DFT results

Formula  Symmetry  Functional  Shear modulus [GPa]  Young's modulus [GPa]  Poisson ratio  Density [g/cm³]  Hydrostatic bulk modulus [GPa]  Universal anisotropy index
orthorhombic Ir2Rh3La2B4  No. 69  r2SCAN  100  257  0.28  10.6  194  0.23
Pr2(C2O4)3·6H2O  P-1  r2SCAN+rVV10  13.5  35.6  0.32  2.81  26.2  4.8
monoclinic In2ZnAg4  No. 12  r2SCAN  23.4  63.7  0.36  8.97  77.0  1.3
monoclinic VInZnF6  No. 5  r2SCAN+U  11.8  32.0  0.36  3.92  33.8  1.2